Calculated properties

[GGA-PBE] GeSb2Se4, two-dimensional (2D) nanosheet (remark: doubtful): electron affinity = 5.61 eV
[PET-OMAD-S (machine-learned potential)] orthorhombic ordered W0.5Mo0.5GeSi (Amm2), +2% biaxial strain in the (001) plane: strain energy per atom = 14.40 meV per atom, mean in-plane normal stress in the tension-positive convention = 7.915 GPa